- CsFeMo2O8 (C2/m): r²SCAN+U net spin moment 0.00 μB per atom
- α-LiAlO2 (R-3m): DFT (PBEsol) full-QHA α_V/3 at 300 K (PBEsol) 13.8 ppm/K, PBEsol thermal expansion mode cancellation ratio −α_neg/α_pos at 300 K 0.0 % [measured: LiAlO2 (phase not stated): linear thermal expansion coefficient = 12.4 10⁻⁶/K (298 to 1273 K)]
- AuCsI4 (No. 14): r²SCAN+rVV10 net spin moment 0.00 μB per atom
- NbPb2LiO5 (No. 99): vdW-DF-cx density 7.38 g/cm^3, E_compound − E_competing phases 62 meV per atom
- Co2Fe5P (No. 63): r2SCAN meta-GGA cell volume per atom 11.6 Å^3/atom
- ReCr3Hf2 (No. 194): r2SCAN meta-GGA B_0 161 GPa
- BeTi3N (No. 63): r2SCAN meta-GGA modulus of rigidity (G) 120 GPa, Young's modulus 290 GPa
- brannerite-type MgV2O6 (C2/m): r2SCAN meta-GGA density 3.65 g/cm^3, E_compound − E_competing phases -4 meV per atom, cohesive energy per atom 5.78 eV atom⁻¹
- TaAl2Zn2N5 (No. 4): r2SCAN meta-GGA theoretical electronic band gap 3.55 eV
- β-lead dioxide: HSE06 hybrid DFT theoretical electronic band gap 0.27 eV [measured: optical gap = 1.7 eV (β)]
- CuBa2O2Cl2 (No. 139): r2SCAN meta-GGA E_form -2.35 eV atom⁻¹
- MgTl2S2 (No. 164): r²SCAN+rVV10 cell volume per atom 24.7 Å^3/atom
- Al2Ni3Y (No. 191): r2SCAN meta-GGA cell volume per atom 14.7 Å^3/atom
- HgF2 (P63mc): DFT (PBE) density 8.29 g/cm^3, E_compound − E_competing phases 47 meV per atom, cohesive energy per atom 2.19 eV atom⁻¹ [measured: HgF2 (Fm-3m): cohesive energy = 2.25 eV per atom (heats of formation)]
- BiTlPo2 (No. 194): HSE06 hybrid DFT theoretical electronic band gap 0.42 eV
- CdLiCl3 (No. 166): HSE06+D3 E_form -1.45 eV atom⁻¹